Calculated properties

When PtNi$_{2}$Si$_{6}$ (space group I4/mmm) is calculated with DFT-LDA (remark: doubtful: it includes the strain energy of another functional's geometry), the formation enthalpy is -0.44 eV/atom.
When C$_{4}$Cl$_{6}$ (space group C2/m) is calculated with DFT-LDA, the hole effective mass (harmonic mean over directions) is 2.458 m_0.
We ran r2SCAN+SOC on Hf$_{4}$C$_{2}$GeZn (space group P$\bar{6}$m2) and found that its mean density of states in a window of roughly ±0.2 eV centred on E$_{F}$ is 0.377 states/eV per atom.
When PtNiCu$_{3}$Al$_{5}$ (space group Cm) is calculated with GGA-PBEsol, the computed bandgap energy is 0.00 eV.
We ran HSE on Na$_{3}$BrI$_{2}$ (space group Cc) (P1 order with 56% unlike pairs) and found that its computed bandgap energy is 4.76 eV.
We ran r²SCAN on Na2TlPSe4 (space group I-42m) and found that its computed smallest direct gap is 2.169 eV.
When In$_{4}$AlP$_{4}$Sb (space group Imm2) (+1.5% biaxial strain in the (001) plane) is calculated with r²SCAN, the median optical transition energy is 4.203 eV, the energy relative to the unstrained structure is 3.296 meV atom⁻¹ and the direction-averaged in-plane stress σ$_{ip}$ (positive for tension) is 1.328 GPa.
We ran HSE on SiO2 (space group P6322) (-1.6% uniaxial strain along [11-20]) (remark: doubtful: the cell's symmetry or starting geometry may have kept it from a lower structure) and found that its energy relative to the unstrained structure is 1.293 meV atom⁻¹.
We ran rev-vdW-DF2 on carbon monoxide (space group Pnma) (at 0.5 GPa) and found that its m$_{e}$* is 1.35 m_0.
When Y$_{5}$As (space group R$\bar{3}$m) is calculated with HSE, the computed bandgap energy is 0.00 eV.
We ran r²SCAN on Ba$_{2}$IrO$_{4}$ (space group I4/mmm) (+0.8% biaxial strain in the (100) plane) and found that its average volume per atom is 15.5 Å³/atom.
We ran SCAN+rVV10 on Zr4NiGa (space group P4/mcc) (at 6 GPa) and found that its mean density of states in a window of roughly ±0.4 eV centred on E$_{F}$ is 1.125 states/eV per atom.
We ran r²SCAN on HfAu$_{4}$Ag (space group C2/m) (remark: doubtful: it relaxed to a cell whose proportions differ from the given one's by over 8%) and found that its mean density of states in a window of roughly ±0.2 eV centred on E$_{F}$ is 0.414 states/eV per atom.
We ran r²SCAN on In$_{3}$Ag$_{2}$Co$_{2}$Sb$_{3}$ (space group P3m1) and found that its average volume per atom is 21.3 Å³/atom.
When Mn$_{2}$Ag (space group I4/mmm) is calculated with r2SCAN+rVV10 (remark: not the ground state; doubtful: it includes the strain energy of another functional's geometry), the formation enthalpy is 0.13 eV/atom.
We ran r2SCAN+D4 on C$_{6}$H$_{6}$S$_{6}$ (space group P2$_{1}$/c) (+2.4% uniaxial strain along [010], other dimensions held) and found that its computed bandgap energy is 2.57 eV.